Simulation summary

## CdHgSb4S8 in C2/m
vdW-DF-C09 results
ΔE_mix vs. C2/m HgSb2S4 and C2/m CdSb2S4: 4.882 meV per atom